Computed values

DFT (LDA) run on Rh2Pu (space group Fd-3m), Pd-for-Rh substitution (Pd_Rh), 1 in 16 finished: substitutional energy = 0.0 eV
DFT-HSE06 run on BiHf4AsP2 (space group P-6m2), Y-for-Hf substitution (Y_Hf) (3-fold site), 1 in 16 finished: substitutional energy = -0.6 eV
DFT-r2SCAN run on Ga2In4PAs5 (space group Pmm2), Sb-for-As substitution (Sb_As) (site 3 of 5), 1 in 10 finished: substitutional energy = 0.6 eV
r2SCAN+D4 run on Zn2CdMgSe4 (space group I-42m), Br-for-Se substitution (Br_Se), 1 in 16 finished: substitutional energy = 1.3 eV
DFT (LDA) run on In2Al4N5As (space group P3m1), Pb substituting for In (site 2 of 2), 1 in 8 (remark: doubtful: it includes the strain energy of another functional's geometry) finished: substitutional energy = 2.3 eV
AM05 run on CuPd7As2 (space group I4/mmm), Pb-for-As substitution (Pb_As), 1 in 6 (remark: doubtful: it includes the strain energy of another functional's geometry) finished: substitutional energy = 1.1 eV
r2SCAN+D3(BJ) run on Ga5In2As2Sb5 (space group Imm2), P-for-As substitution (P_As), 1 in 4 (remark: doubtful: it includes the strain energy of another functional's geometry) finished: substitutional energy = 0.1 eV
r2SCAN+rVV10 run on In4PAsSb2 (space group I-42m), Sn-for-In substitution (Sn_In), 1 in 16 (remark: doubtful) finished: substitutional energy = 0.6 eV